When In substituting for Hf complexed with Nb substituting for Hf (In_Hf–Nb_Hf) in monoclinic HfO2 (P2_1/c) (N↑ − N↓ equivalent to 0 μB at q = 0 and 1 μB at q = -1) is calculated with DD-r²SCAN, the ΔQ (0/-1) is 1.34 amu^½ Å and the maximum atomic displacement between charge states 0 and -1 is 0.11 angstrom.
When a Si vacancy near the interface of Al2O3 on Si(001) (8.6 Å into the Si from interface 2, the lower (001) face of Si against Al2O3, at a site bonded to 4 Si) is calculated with HSE (remark: one site in one model; this method missed its lab check), the A_iso(29Si) of the atom with the highest spin population, q = -2 is -227.9 MHz.
When the elementary step CH3NH2* + * → CH3* + NH2* on Al-terminated NiAl(100) is calculated with RPBE//rev-vdW-DF2, the energy barrier for the surface reaction from the adsorbed initial state is 1.88 eV and the transition-state energy relative to the gas-phase reactant is 0.94 eV.
When a Ga atom (bonded to 4 O; 2.50 Å from the defect) at interstitial H (charge -1; as a hydroxyl; nearest metals Ga at 2.5 Å, Ga at 2.5 Å, Ga at 2.5 Å, Zn at 2.6 Å and Ga at 3.2 Å) in amorphous Ga-Zn oxide (Ga:Zn = 5:1) is calculated with HSE06 on r²SCAN geometries (remark: such values missed their lab check; a learned potential made the glass; metals trap two of the electrons), the quadrupole interaction constant C_Q of the ⁷¹Ga nucleus is -24.4 MHz.